Calculated properties

1. reaction Ni(Me-amd)* → Ni(CH3NC(CH3)NCH2)* + H* on Ni(111), Me-amd: N,N'-dimethylacetamidinate: optB88-vdW//rev-vdW-DF2 (remark: this method puts whole depositions too far uphill) reaction energy with each species adsorbed separately -0.03 eV
2. single Ru adatom on the W(100) surface: r2SCAN+rVV10 (remark: the slab's magnetism may be an artefact) energy change for site exchange with a surface atom 0.555 eV